Crystal, Symmetry, Method, Computed least direct gap by G0W0 with spin-orbit coupling [eV], Computed excess of the least direct gap over the band gap by G0W0 with spin-orbit coupling [eV]
AgZn2AlSe4, I-4, G₀W₀@r2SCAN (with r2SCAN's spin-orbit coupling added), 2.26, 0.00
Li2CdSnS4, Pmn21, G₀W₀@r2SCAN (with r2SCAN's spin-orbit coupling added), 3.65, 0.00
orthorhombic perovskite YScO3, -, G₀W₀@r2SCAN (with r2SCAN's spin-orbit coupling added), 7.15, 0.04
Ag2InAlO4, P-3m1, G₀W₀@r2SCAN (with r2SCAN's spin-orbit coupling added), 3.22, 1.09
SrNb2O4, Pbcm, G₀W₀@r2SCAN (with r2SCAN's spin-orbit coupling added), 2.18, 0.33
NbO(AsO4), P4/n, G₀W₀@r2SCAN (with r2SCAN's spin-orbit coupling added), 5.69, 0.21
Mg3HgSe4, P-43m, G₀W₀@r2SCAN (with r2SCAN's spin-orbit coupling added), 2.83, 0.00
K3NaW2O8, C2/c, G₀W₀@r2SCAN (with r2SCAN's spin-orbit coupling added), 7.79, 0.00
Al5Sb3Te3, Pmm2, G₀W₀@r2SCAN (with r2SCAN's spin-orbit coupling added), 1.94, 0.04
ScTaO4, Cmmm, G₀W₀@r2SCAN (with r2SCAN's spin-orbit coupling added), 4.58, 0.00
TiNbSbO6, Pna21, G₀W₀@r2SCAN (with r2SCAN's spin-orbit coupling added), 3.67, 0.12
BaLa2O4, Fd-3m, G₀W₀@r2SCAN (with r2SCAN's spin-orbit coupling added), 5.22, 0.00
BiIn2GaS6, P21/m, G₀W₀@r2SCAN (with r2SCAN's spin-orbit coupling added), 2.64, 0.05
pyrochlore Y2Ti2O7, -, G₀W₀@r2SCAN (with r2SCAN's spin-orbit coupling added), 4.83, 0.02
AlSiCN, P3m1, G₀W₀@r2SCAN, 5.88, 0.96
Mg3ZnTe4, P-4m2, G₀W₀@r2SCAN (with r2SCAN's spin-orbit coupling added), 3.22, 0.00
Ba2CaBi2, Cmc21, G₀W₀@r2SCAN (with r2SCAN's spin-orbit coupling added), 1.40, 0.06
chalcopyrite ZnSnP2, I-42d, G₀W₀@r2SCAN (with r2SCAN's spin-orbit coupling added), 1.70, 0.00
brownmillerite Ba2In2O5, -, G₀W₀@r2SCAN (with r2SCAN's spin-orbit coupling added), 2.57, 0.00
SbAsSe3, Pnma, G₀W₀@r2SCAN (with r2SCAN's spin-orbit coupling added), 0.87, 0.04
NaBa3TaO6, R-3c, G₀W₀@r2SCAN (with r2SCAN's spin-orbit coupling added), 5.41, 0.00
KGaTe2, I4/mcm, G₀W₀@r2SCAN (with r2SCAN's spin-orbit coupling added), 2.11, 0.41
Zn2GeTe4, I-4, G₀W₀@r2SCAN (with r2SCAN's spin-orbit coupling added), 1.11, 0.16
CsYZnSe3, Cmcm, G₀W₀@r2SCAN (with r2SCAN's spin-orbit coupling added), 3.73, 0.02
breyite (CaSiO3), -, G₀W₀@r2SCAN, 7.98, 0.00
CsSbTe2, R-3m, G₀W₀@r2SCAN (with r2SCAN's spin-orbit coupling added), 1.54, 0.42
chalcopyrite AgAlS2, -, G₀W₀@r2SCAN (with r2SCAN's spin-orbit coupling added), 3.44, 0.00
Zn5SeS4, I-4, G₀W₀@r2SCAN (with r2SCAN's spin-orbit coupling added), 3.47, 0.00
In2AlN3, Cmc21, G₀W₀@r2SCAN (with r2SCAN's spin-orbit coupling added), 2.20, 0.00
PbLa2Te4, I-42d, G₀W₀@r2SCAN (with r2SCAN's spin-orbit coupling added), 1.51, 0.00
SrZn2As2, P-3m1, G₀W₀@r2SCAN (with r2SCAN's spin-orbit coupling added), 1.16, 0.00
orthorhombic BaGeO3, -, G₀W₀@r2SCAN (with r2SCAN's spin-orbit coupling added), 6.50, 0.09